Computed values

HSE06 run on V_O–Cl complex near the Si(001)/HfO2 interface, d = 0.3 Å from interface 1 (upper Si(001)/a-HfO2 interface) into amorphous HfO2 (remark: one site in one model; shallow levels aren't counted; the defect moves or rebonds away from this site; includes a wider rearrangement of the stack) finished: defect charge stable across the Si bandgap = 1 e
r2SCAN run on Si dangling bond (backed by three O) with added F near the interface of nitrided SiO2 on Si(110), a-SiO2 side of interface 1, d = 6.1 Å (remark: one site in one model; shallow levels aren't counted; a lower structure may be missing) finished: defect charge stable across the Si bandgap = 0.00 e